Simulation summary

Compound, Functional, log10 k_fwd (s⁻¹) at 200 °C, log10 k_fwd (s⁻¹) at 300 °C, log10 k_fwd (s⁻¹) at 400 °C, "log10 kb (s⁻¹ per site, unit coverages) at 300 °C"
dissociation step *CCCO → *C2 + *CO on the (100) facet of Rh, harmonic transition-state theory on RPBE//rev-vdW-DF2, 7.0, 8.1, 8.9, 3.9